Simulation summary

Compound  System  Method  Remark  Initial-state contribution to the O 1s binding energy shift from the average over O atoms in the defect-free film [eV]  Initial-state O 1s core-level binding energy shift relative to the same atom in the defect-free structure [eV]
a-InGaZnO4 model prepared by cooling at 3 K/ps  O atom (bonded to 1 In, 1 Ga and 1 Zn; 2.69 Å from the defect) at an O vacancy (charge 0; the missing O was bonded to 1 Ga and 2 Zn; nearest metals Ga at 1.4 Å, Zn at 1.8 Å, Zn at 1.9 Å, Ga at 2.9 Å and Ga at 3.0 Å)  r2SCAN  not checked against measurements; a learned potential made the glass; with the core hole its sign may differ  -0.27  -0.05